Calculated properties

Nb(Zr) in Zr4RhGe [I422, No. 97] (1/16 substitution) was studied in DFT (PBEsol), where its D(E) averaged from about 0.4 eV below to about 0.4 eV above EF equals 0.971 states/eV per atom.
An atomically thin sheet of orthorhombic SiAs2 (number of layers: 2) was studied in r2SCAN+D3(BJ), where its cleavage energy equals 0.36 J/m2.